Calculated properties

slab model of the monoclinic ZrO2 (100) surface (P21/c, free-standing, 6 cation layers), 4 H2O adsorbed on each surface per 28 Å² cell; LDA on r²SCAN+rVV10 geometries (remark: the same calculation in r2SCAN+rVV10 missed its lab check); E_surf (mean of both faces, relative to the crystal and free H2O at 0 K): -1.6 J/m^2; E_ads per H2O on the clean slab (negative if exothermic): -1.498 eV